DFT results

| Compound | Space group | Case | Method | Typical distance from Ru to the nearest Ru [Å] | Typical distance from Ru to the nearest Sc [Å] | Typical distance from Ru to the nearest Al [Å] | Typical distance from Sc to the nearest Sc [Å] | Typical distance from Sc to the nearest Al [Å] | Typical distance from Al to the nearest Al [Å] |
|---|---|---|---|---|---|---|---|---|---|
| Al3Sc | Pm-3m | randomly placed Ru atoms on Al sites, 5.8 per 100 lattice sites, or 8% of the Al sites | PBEsol | 3.35 | 2.84 | 2.68 | 4.03 | 2.83 | 2.81 |